Calculated properties

With HSE06, we obtain for CdPbSTe in R3m (at 1 GPa) an average volume per atom of 26.6 A^3/atom.